Computed values

According to r2SCAN meta-GGA, the P$_{\mathrm{Si}}$–Vac$_{\mathrm{C}}$ center in 4H-carborundum (4H polytype, charge +2, C3v symmetry, atom: the defect's P, with 3 C as neighbours) has a largest principal self-force constant with all other atoms frozen of 24.9 eV/Å², an on-site force constant along the intermediate principal axis (all other atoms fixed) of 24.5 eV/Å² and a smallest eigenvalue of the on-site force-constant matrix with all other atoms held fixed of 14.0 eV/Å².

At the rev-vdW-DF2 level, (CH$_3$)$_3$CNH$_2$ adsorbed on Rh(111) already carrying 7.9 CO adsorbates per square nanometre (slab area 1.01 × 10⁻¹⁴ cm² per cell) shows an adsorbate net charge from Bader charge analysis of 0.38 e, a work-function difference between the surface with and without the adsorbate of -1.28 eV and a highest adsorbate normal-mode frequency (harmonic approximation) of 3347 cm-1.

According to RPBE//r²SCAN+rVV10, a neutral N atom on Si's site in Br-covered Si(001)-2×1 (slab model with a 2.36 nm² lateral cell) (remark: r2SCAN+rVV10 missed its lab check; includes a rearrangement of the surface) has a segregation energy to the 3rd atomic layer from the 9th, between the dimer rows (negative = energetically favored) of 0.17 eV, a segregation energy from layer 9 to layer 3 (beneath a dimer row), negative if favorable of -0.37 eV, a segregation energy from the ninth to the fourth atomic layer (between the dimer rows), negative if favourable of 0.15 eV, an E$_{seg}$(9→4), site below a dimer row, negative = favourable of -0.27 eV and a ΔE(9→6), negative when favorable of 0.01 eV.

According to r²SCAN+rVV10, one NO molecule in TiSi$_2$O$_6$ in the amorphous state (remark: not checked against measurements; a learned potential made the glass; the search can miss sites where the gas takes an electron or reacts; in some cells counted from a lower form of the glass, or the top is approximate, as no saddle converged) has a median diffusion barrier over 5 cells (highest point on the lowest-barrier path through the glass, relative to the lowest-energy site) of 1.06 eV and a median ZPE-corrected diffusion barrier over 5 cells, from the most stable site to the highest point of the easiest path through the amorphous network of 1.09 eV.

According to r²SCAN on r²SCAN+rVV10 geometries, the reaction La-O + H2 → La-H + H-O of one molecule with one La-O bond in LaAlO$_3$ in the amorphous state (one representative site: d(La–O) = 2.68 Å, attacked La neighbors 6 O, leaving O neighbors 1 Al + 3 La, ∠La–O–X = 92°, 100°, 141° from this bond) (remark: barely checked against measurements; a learned potential made the glass; other bonds change too; probably about 0.2 eV too low, to judge by coupled cluster on molecules; the search is unsure in glasses with a metal; the attacked bond doesn't fully break) has an energy of the activated complex relative to the free gas and the bare glass of 2.10 eV and an E$_{act}$ with respect to the molecule's most favorable state next to the bond of 1.10 eV.

According to HSE06 ΔSCF on r²SCAN+rVV10 geometries, a Zr atom (in C2H6NZr; bonded to N, and to 4 O of the surface) of the adsorbed product of the step O-H* + (O)2Zr(NMe2)2* → (O)3Zr(NMe2)* + HNMe2 (earlier: Zr(NMe2)4 binds at O-H and loses NMe2 as HNMe2, then the grafted group loses NMe2 as HNMe2 to another O-H) on amorphous SiO2 with 4.1 OH per nm² (coverage 0.69 per nm²) (remark: its lab check passed, but had no case like this; one small patch, and a learned potential made the glass; the surface is metastable, as it has a lower form; its calibration, in a metal, may not carry over; the product may have lower forms; less sure for a transition metal in a compound) has a Zr 3d5/2 binding energy (referenced to the vacuum level of the adsorbate-free surface, calibrated to one measured line) of 187.78 eV.

At the one-shot HSE06 on r²SCAN+rVV10 orbitals and geometries level, a free-standing (100) slab of tetragonal (P42/nmc) ZrO$_2$ with 8 cation layers (H$_2$O adsorbed on both surfaces at 5 per 37 Å² each, indexed to lattice parameters 3.6, 3.6 and 5.2 Å) (remark: not checked against measurements; it may have no barrier to the lower form; only metastable) shows a ΔE vs. bulk m-phase (P21/c) and free H$_2$O at 0 K of -67.1 meV per cation.

At the r2SCAN meta-GGA level, an O atom (bonded to 2 In and 1 Zn; 2.96 Å from the defect) at an O vacancy (charge 0; the missing O was bonded to 2 In, 1 Ga and 1 Zn; nearest metals Zn at 1.5 Å, Ga at 1.6 Å, In at 2.7 Å, In at 2.7 Å and Zn at 3.2 Å) in amorphous In-Ga-Zn-O (In:Ga:Zn = 2:1:2) (remark: not checked against measurements; a learned potential made the glass; with the core hole its sign may differ) shows an initial-state O 1s core-level binding energy shift relative to the O average in the defect-free film of -0.41 eV and a ΔE$_B$(O 1s, initial state) with respect to the same site in the defect-free cell of 0.27 eV.

At the DFT (PBEsol) level, a 6-atom Mg cluster on Ir(111) (lowest form found, unreacted with the surface) (remark: the same calculation in r2SCAN+rVV10 missed its lab check) shows an energy released per atom when isolated adatoms aggregate into the cluster (positive if exothermic) of -0.16 eV, an E_(N−1) + E$_1$ − E$_N$ (adsorbed clusters and isolated adatom) of -0.23 eV, an E/atom above the bulk metal of -0.94 eV, an E$_{bind}$ per atom, free-atom reference (positive = stable) of 2.65 eV, a fragmentation energy, N → 4 + 2 atoms, both fragments adsorbed of -0.20 eV and a fragmentation energy, N → 3 + 3 atoms, both fragments adsorbed of -0.39 eV.

At the r²SCAN+rVV10 level, polar orthorhombic (Pca21) HfO$_2$ with Gd on 6.25% of the cation sites and compensating vacancies on 1.56% of the O sites (ε = +1% (biaxial), (111) film, Hf$_{30}$Gd$_2$O$_{63}$ SQS supercell, uniform P reversal along the tetragonal-mediated path) shows a mean anion–cation relative displacement of 0.521 Å and a path-averaged Z* per anion of -1.94 e.

At the r2SCAN meta-GGA level, niobium trialuminide in I4/mmm (tI8 D0₂₂, stretched along [101] under uniaxial stress) shows a tensile modulus at low strain of 272 GPa.

According to ωB97X-D3(BJ), the gas-phase proton-transfer reaction InF$_3$ + CH$_3$CH$_2$OH → In(CH$_3$CH$_2$O)F$_2$ + HF has a distance between the In and F atoms of the reacting bond in the first reactant of 1.92 Å, a Mayer's bond order for the reacting indium-fluorine bond in the first-listed reactant of 0.91, a q$_{Hirshfeld}$(In) in the first reactant of 0.99 e, a reacting H-O bond distance in reactant 2 of 0.96 Å and a Mayer bond order of the reacting H-O bond in the second reactant of 0.98.

According to harmonic transition-state theory on r²SCAN+rVV10//rev-vdW-DF2, the reaction HCOOH* → HCOO* + H* on Ru(10-15) precovered with 1.8 (Cp) per nm² (1.69 nm² cell) (remark: the same calculation in rev-vdW-DF2 missed its lab check on clean surfaces' barriers; any barrier to entering the layer is left out) has a log10(s$_r$) at 300 °C, with s$_r$ the reactive sticking coefficient without blocking by the layer of 0.0.

At the LAK ΔSCF on r²SCAN geometries level, an In atom (with a share of the trapped electrons; neighbours O at 2.15, 2.16, 2.22 and 2.22 Å; nearest metal In at 2.73 Å; 2.15 Å from the defect) at an O vacancy holding one H (charge -1; as H on metal; the missing O was bonded to 3 In and 1 Ga; nearest metals In at 2.0 Å, Ga at 2.1 Å, In at 2.2 Å, In at 2.2 Å and Zn at 3.3 Å) in amorphous In-Ga-Zn oxide (In:Ga:Zn = 3:1:2) (remark: not checked against measurements; a learned potential made the glass; it may ionize in a larger cell; metals trap two of the electrons, and in HSE06 such forms are almost never as stable as charge +1; without the cell's charged background, about 0.2 eV higher per unit of positive charge) shows an indium 3d core-level binding energy minus its mean value in the film without defects of -0.50 eV.

According to r2SCAN meta-GGA, a Zn atom (neighbours O at 1.95, 1.97 and 2.02 Å; nearest metal Zn at 2.59 Å; 1.95 Å from the defect) with the most spin in its sphere at an O vacancy holding one H (charge 0; as H on metal; the missing O was bonded to 1 Ga and 3 Zn; nearest metals Zn at 1.7 Å, Zn at 2.0 Å, Zn at 2.1 Å, Ga at 2.2 Å and Zn at 3.3 Å) in amorphous Ga-Zn oxide (Ga:Zn = 1:2) (remark: not checked against measurements; a learned potential made the glass; the isotropic part lacks core polarization; this form is never the stable one in HSE06) has an isotropic HFCC of ⁶⁷Zn of 307 MHz, a ⁶⁷Zn hyperfine principal value (smallest in magnitude) of 296 MHz, a ⁶⁷Zn hyperfine tensor eigenvalue of second-largest magnitude of 298 MHz and a largest-magnitude principal value of the ⁶⁷Zn hyperfine tensor of 326 MHz.

According to r2SCAN meta-GGA, an O atom (bonded to 1 In and 3 Zn; to 1 In and 4 Zn without the defect; 2.57 Å from the defect) at an O vacancy (charge +2; the missing O was bonded to 1 In and 4 Zn; nearest metals Zn at 2.0 Å, Zn at 2.1 Å, Zn at 2.3 Å, In at 2.4 Å and Zn at 3.0 Å) in amorphous In-Zn oxide (In:Zn = 1:3) (remark: such values missed their lab check; a learned potential made the glass; includes a lasting rearrangement of the glass) has a ¹⁷O C_Q of -2.76 MHz and an electric field gradient asymmetry parameter of 0.74.

According to HSE06-D3//r²SCAN+rVV10, N$_2$ on hydroxyl-covered β-Ga$_2$O$_3$(010), terminal OH density 5.8 nm⁻², bridging OH density 5.8 nm⁻² (molecularly adsorbed at 0.73 per nm²) (remark: not checked against measurements) has an adsorption energy E$_{ads}$ (negative = exothermic) of -0.19 eV.

At the r²SCAN+rVV10 level, the etch step *NH + HBr(g) → Br (on 3 Mo) + *NH-H (HBr splitting its H-Br bond; once the site has reacted with 1 HBr) on clean β-Mo$_2$N(001) surface (periodic surface cell, 1.44 nm² in area) (remark: r2SCAN+rVV10's magnetism here may be an artefact; the surface is metastable, as it has a lower form) shows a length of the newly formed N-H bond in the product of 1.02 Å.

According to r²SCAN+rVV10, a shorted capacitor of tetragonal (P4mm) PbZr0.5Ti0.5O3 (001) between Rh(001) electrodes (16 cation planes thick, ending in (Zr,Ti)O2 below and PbO above, ordered alloy, fcc Rh strained to fit the film, single domain, at the top electrode) (remark: this method missed its lab check; the electrode is strained by up to 6.0%; an interface reacted; includes any change in the interface's bonding) has a change in electron barrier height on polarisation reversal (pointing away from the electrode minus towards it) of -0.07 eV and an effective screening length of -0.004 Å.

At the LAK on r²SCAN geometries level, titanium-doped Zn$_2$SnO$_4$ (P$_{4122}$) (Ti on 3.12% of Zn sites, 7.7 × 10²⁰ Ti atoms per cm³) (periodic supercell, dopant charge state q = 0, site next to 6 O, undoped r2SCAN cell parameters, SOC not included) (remark: the same calculation in HSE06 missed its lab check) shows a calculated bandgap shift upon doping, measured between the host-like band edges of 0.019 eV.

According to harmonic transition-state theory on RPBE//rev-vdW-DF2, the reaction Pt(CH3)3(Cp)* → Pt(CH2)(CH3)2(Cp)* + H* on Si-terminated PtSi(011) (axes b < a < c) precovered with 2.5 H per nm² (slab area 1.58 × 10⁻¹⁴ cm² per cell) (remark: any barrier to entering the layer is left out; may be too fast, as any rise to the separated fragments isn't counted) has a log10(s$_r$) at 300 °C, with s$_r$ the reactive sticking coefficient without blocking by the layer of -18.5.

At the HSE06 hybrid DFT level, the Al$_{\mathrm{Mg}}$–Sc$_{\mathrm{Mg}}$ center in magnesia (charge +1, spin 1/2, about C2v symmetry, nucleus: O with 1 Al at 1.93 Å, 4 Mg at 2.05 to 2.35 Å and 1 Sc at 2.20 Å, 2.2 Å from the atom with the most spin, mean of 2 alike) shows a net p-electron spin within the atom's projector augmented-wave sphere of 0.006 electrons.

At the r²SCAN+rVV10 level, (001)-oriented tetragonal P4mm BaTiO$_3$ sandwiched between a SrO-terminated SrRuO$_3$(001) bottom electrode and a SrO-terminated SrMoO$_3$(001) top electrode, electrodes shorted (17 cation planes thick, ending in TiO2, cubic perovskite SrRuO3 and cubic perovskite SrMoO3 strained to fit the film, abrupt single-domain model, polarized away from the top interface, reached by spontaneous reversal from the opposite polarity) (remark: the same calculation in HSE06 missed its lab check; sensitive to the k-mesh; sensitive to spin; a band edge is near the Fermi level in r2SCAN+rVV10, so carriers may spill into the film) shows an electron Schottky barrier height with polarization pointing away from the interface of 0.37 eV, a conduction-band offset from the electrode Fermi level (P toward the interface) of 0.19 eV, a hole Schottky barrier height with polarization pointing away from the interface of 1.85 eV and a p-type Schottky barrier with polarisation pointing towards the interface of 2.04 eV.

At the HISS level, the B$_{\mathrm{Ge}}$–Vac$_{\mathrm{Ge}}$ center in zinc-blende SiGe (ordered alloy, total magnetic moment 1 μB for q = 0 and 0 μB for q = -1) (remark: the same atoms are lower as another defect; the spin is unsure) shows a configuration coordinate displacement ΔQ for the 0/-1 transition of 3.39 amu^½ Å and a maximum ionic displacement between the 0 and -1 charge states of 0.35 Å.